DFT results

DFT-r2SCAN predicts that a carbon divacancy in 4H-SiC [P63mc, hexagonal] (4H stacking, Q = +2 e, at C positions with 4-fold (1.89 Å) and 4-fold (1.88–1.90 Å) Si coordination) (remark: such values missed their lab check) has an initial-state C 1s core-level shift (CLS) in binding energy vs. pristine bulk, mean over 2 atoms 2.6 Å from the defect centre of 1.08 eV, an initial-state ΔE_B(C 1s), defective minus perfect crystal, for a single atom 2.7 Å from the defect centre (lower signed value of 2 site types there) of 1.11 eV, an initial-state ΔE_B(C 1s) w.r.t. perfect crystal (one atom at r = 2.7 Å from defect center, higher-valued of 2 site types at this r) of 1.19 eV, an initial-state C 1s core-level shift (CLS) in binding energy vs. pristine bulk, mean over 2 atoms 3.4 Å from the defect centre of 0.98 eV, a carbon 1s initial-state chemical shift in binding energy, referenced to the perfect lattice and averaged over the 3 atoms in the lower-valued of 2 distinct sets lying 4.0 Å from the centre of the defect of 0.99 eV and an initial-state ΔE_B(C 1s) w.r.t. perfect crystal (one atom at r = 4.0 Å from defect center, higher-valued of 2 site types at this r) of 1.04 eV.